Task: estimate the r²SCAN+rVV10 and r²SCAN result for ordered MgTe₀.₇₅Se₀.₂₅ (R3m).
Answer: hole–LO-phonon Fröhlich coupling α_h 1.48, binding energy of the hole polaron 56 meV and m* (hole polaron) 1.8 mₑ

Task: estimate the r2SCAN result for Ca₂Ag₃Au₂ (C2/m).
Answer: principal component of the electric field gradient at the gold site -23.8 ×10²¹ V/m² and gold electric field gradient (EFG) asymmetry parameter 0.83

Task: estimate the r²SCAN+SOC result for manganese cordierite Mn₂Al₄Si₅O₁₈.
Answer: MCA constant 0.0016 MJ/m³ and E_MCA 0.0020 meV per magnetic atom

Q: What does r²SCAN+SOC give for Co₃Zn₄ (I4/mmm)?
A: The MCA constant is 0.11 MJ/m³, the E_MCA is 0.019 meV per magnetic atom, the magnetocrystalline anisotropy field μ₀H_A is 0.40 T, the dimensionless magnetic hardness (κ) is 0.54 and the upper bound on (BH)_max is 91 kJ/m³.

Q: What does r²SCAN+SOC give for double perovskite Ba₂MgUO₆ (remark: The undoped crystal's own electrons and holes change the coefficient by 10 μV/K or more up to 10¹⁸ per cm³ at 900 K, and the second set's often at heavier doping and lower temperature too. Those values hang on the gap, and on giving electrons and holes the same relaxation time. r2SCAN usually makes a gap too narrow. HSE06 gives these bands a gap of 3.63 eV; The electrons are so heavy that they may hop rather than move in bands, which the calculation assumes)?
A: The Seebeck coefficient S of the undoped material at 900 K is 1183 μV K⁻¹.

Task: estimate the r2SCAN result for HfPN₃ (C2/c).
Answer: electron polaron mass 1.3 mₑ

Q: What does r²SCAN+SOC give for Cr₅S₄ (I4/m)?
A: The MCA constant is 0.0030 MJ/m³ and the E_MCA is 0.0006 meV per magnetic atom.

Q: What does r²SCAN with HSE06 band edges give for interstitial fluorine in Sr₂NF (Fd3̄m) (growth conditions most conducive to defect formation) (remark: further charges may be stable)?
A: The formation energy at the VBM for charge state 0 is 0.92 eV and the formation energy at the VBM for charge state -1 is 1.58 eV.

Q: What does r2SCAN give for the 197Au Mössbauer spectrum of Y4Ag2AuGa (R-3m)?
A: The Mössbauer quadrupole splitting of gold is 0.02 mm/s.

Q: What does r²SCAN+rVV10 give for KOsONBr₅ (P1̄)?
A: The principal component of the electric field gradient at the osmium site is -31.1 ×10²¹ V/m² and the osmium electric field gradient (EFG) asymmetry parameter is 0.02.

Q: What does r²SCAN+SOC give for MnCr₃Te₈ (R3̄m)?
A: The Mn orbital moment for magnetization along [−0.02 0.02 1] is 0.062 μB, the Cr orbital moment for magnetization along [−0.02 0.02 1] is 0.007 μB, the Mn orbital moment for magnetization along [1 −1 0.01] is 0.065 μB and the Cr orbital moment for magnetization along [1 −1 0.01] is 0.013 μB.

Q: What does r²SCAN+SOC give for holes in paracostibite (CoSbS) (remark: The undoped crystal's own electrons and holes change the coefficient by 10 μV/K or more up to 10¹⁹ per cm³ at 600 K and up to 10²⁰ at 900 K, and the second set's often at heavier doping and lower temperature too. Those values, of which some even have their sign reversed, hang on the gap, and on giving electrons and holes the same relaxation time. r2SCAN usually makes a gap too narrow)?
A: The Seebeck coefficient at 900 K and a carrier concentration of 1e+18 cm⁻³ is -40 μV K⁻¹.